{"formula": "4H-SiC", "sg": "P63mc", "case": "P on C's site next to interstitial O, in its lowest form at each charge", "xc": "r2SCAN meta-GGA", "remark": "not checked against measurements", "lowest eigenvalue of the elastic dipole tensor in charge state -1, with the Fermi level at the VBM (positive for lattice expansion) [eV]": 28.8, "intermediate principal double-force moment of the defect (elastic dipole, positive = expansive), charge -1, Fermi level at the top of the valence band [eV]": 30.2, "largest elastic dipole eigenvalue at charge -1, Fermi energy at the valence-band maximum (positive if the lattice expands) [eV]": 35.5}
{"formula": "hafnium oxide", "sg": "No. 29", "case": "nitrogen–hydrogen defect pair (N_{O}–Hᵢ), most stable geometry for each charge state", "xc": "HSE06 hybrid DFT", "remark": "not checked against measurements", "lowest eigenvalue of the elastic dipole tensor in charge state -2, with the Fermi level at the VBM (positive for lattice expansion) [eV]": 1.5, "intermediate principal double-force moment of the defect (elastic dipole, positive = expansive), charge -2, Fermi level at the top of the valence band [eV]": 10.5, "largest elastic dipole eigenvalue at charge -2, Fermi energy at the valence-band maximum (positive if the lattice expands) [eV]": 15.3}